DFT results

According to r2SCAN+rVV10 shifted to the HSE06 gap, monoclinic As1 Ba6 Bi2 N1 (P2$_1$/c, no. 14) has a refractive index n for 589 nm light polarised almost normal to the a–b plane of 3.81, a refractive index n at 5° from [100] (λ = 589 nm) of 3.86 and a refractive index for 589 nm light polarised parallel to the b-axis of 4.01.
According to r2SCAN+rVV10 shifted to the HSE06 gap, Fr4CdAs2 (R-3m) has an ordinary-ray index of refraction at a wavelength of 589 nm of 2.96 and a refractive index n in the crystallographic c direction at λ = 589 nm of 3.56.
At the r2SCAN+rVV10 shifted to the HSE06 gap level, C16H12CuN8 (C2/c) shows a 589 nm refractive index for polarization 24° off the c-axis of 1.65, a refractive index for 589 nm light polarised parallel to the b-axis of 1.67 and a refractive index n at 15° from [100] (λ = 589 nm) of 1.87.
According to r2SCAN shifted to the HSE06 gap+SOC, monoclinic Ag1 Ba1 Bi1 Se3 (P2$_1$/m, no. 11) has a 589 nm refractive index for polarization 34° off the c-axis of 3.67, a refractive index n at 49° from [100] (λ = 589 nm) of 3.79 and a refractive index for 589 nm light polarised parallel to the b-axis of 4.09.
At the r2SCAN shifted to the HSE06 gap+SOC level, trigonal Ag1 Np2 O9 Rb3 (P$\bar{3}$m1, no. 164) shows an ordinary-ray index of refraction at a wavelength of 589 nm of 2.51 and a refractive index n in the crystallographic c direction at λ = 589 nm of 2.73.
At the r2SCAN+rVV10 shifted to the HSE06 gap level, triclinic C$_{18}$H$_{30}$CdN$_4$O$_6$S$_2$ (P$\bar{1}$, no. 2) shows a refractive index n at 29° from [100] (λ = 589 nm) of 1.59, a 589 nm refractive index along an indicatrix axis inclined at 17° to b of 1.78 and a 589 nm refractive index for polarization 50° off the c-axis of 1.84.
According to r2SCAN shifted to the HSE06 gap, rhombohedral Al1 H6 Pr1 (R$\bar{3}$m, no. 166) has an ordinary-ray index of refraction at a wavelength of 589 nm of 2.45 and a refractive index n in the crystallographic c direction at λ = 589 nm of 2.48.
At the r2SCAN shifted to the HSE06 gap level, Cs2AgCdF6 (I4/mmm) shows an ordinary-ray index of refraction at a wavelength of 589 nm of 1.89 and a refractive index n in the crystallographic c direction at λ = 589 nm of 1.65.
According to r2SCAN shifted to the HSE06 gap+SOC, orthorhombic O4 Sr1 U1 (Pbcm, no. 57) has a refractive index at 589 nm for light polarized along a of 2.07, a refractive index for 589 nm light polarised parallel to the b-axis of 2.03 and a refractive index n in the crystallographic c direction at λ = 589 nm of 2.05.
At the r2SCAN shifted to the HSE06 gap level, monoclinic Fe2 S4 V1 (Cm, no. 8) shows a refractive index at 589 nm nearly parallel to a* of 3.13, a refractive index for 589 nm light polarised parallel to the b-axis of 3.75 and a 589 nm refractive index for polarization 4° off the c-axis of 4.41.
At the r2SCAN shifted to the HSE06 gap+SOC level, BaUZrO6 (P-31c) shows an ordinary-ray index of refraction at a wavelength of 589 nm of 2.02 and a refractive index n in the crystallographic c direction at λ = 589 nm of 1.86.
According to r2SCAN shifted to the HSE06 gap, Zr(O2)(SO4) (Pnma) has a refractive index at 589 nm for light polarized along a of 1.72, a refractive index for 589 nm light polarised parallel to the b-axis of 1.73 and a refractive index n in the crystallographic c direction at λ = 589 nm of 1.71.